Computed values

## α′-Ag3In(311), 5.0-Å-thick slab
WC results
remark: doubtful
density of states within about 0.2 eV of the Fermi level: 0.279 states/eV per atom

## Rh3Ni4(101) in No. 139, 7.8-Å-thick slab
DFT (PBEsol) results
density of states within about 0.2 eV of the Fermi level: 1.772 states/eV per atom
spin polarisation near the Fermi level: -29.01 %
largest spin moment on one atom: 0.779 μB

## CoSeS in No. 156
DFT-LDA results
density of states within about 0.2 eV of the Fermi level: 0.665 states/eV per atom
mean Fermi velocity: 4.136 10⁵ m/s

## Fe2Pt5Ni3(110) in No. 123, 7.6-Å-thick slab
DFT (PBEsol) results
density of states within about 0.2 eV of the Fermi level: 1.351 states/eV per atom
spin polarisation near the Fermi level: -42.56 %
largest spin moment on one atom: 3.168 μB

## LaCrAs2 in R-3m
r2SCAN meta-GGA results
density of states within about 0.2 eV of the Fermi level: 0.095 states/eV per atom
spin polarisation near the Fermi level: -15.83 %
largest spin moment on one atom: 3.232 μB

## CuAuSn in F-43m, (110) surface, 4.3 Å film
TM results
remark: doubtful
density of states within about 0.2 eV of the Fermi level: 0.734 states/eV per atom

## ThFe2Ge2 in I4/mmm
rVV10 results
density of states within about 0.2 eV of the Fermi level: 0.659 states/eV per atom

## Sc2Co2Si in No. 15
TASK results
density of states within about 0.2 eV of the Fermi level: 0.784 states/eV per atom

## CePt in Cmcm, (110) surface, 7.2 Å film
DFT (PBEsol) results
density of states within about 0.2 eV of the Fermi level: 4.043 states/eV per atom
spin polarisation near the Fermi level: 64.51 %
largest spin moment on one atom: 0.937 μB

## Mg3RhCu2 in No. 164
r²SCAN+D3(BJ)-ATM results
density of states within about 0.2 eV of the Fermi level: 0.369 states/eV per atom

## AgAl6(11-20) in No. 166, 5.7-Å-thick slab
HSE06 hybrid DFT results
remark: doubtful
density of states within about 0.2 eV of the Fermi level: 0.376 states/eV per atom

## D019 Fe3Ge(10-11), 9.0-Å-thick slab
r2SCAN meta-GGA results
density of states within about 0.2 eV of the Fermi level: 0.596 states/eV per atom
spin polarisation near the Fermi level: -34.13 %
largest spin moment on one atom: 2.956 μB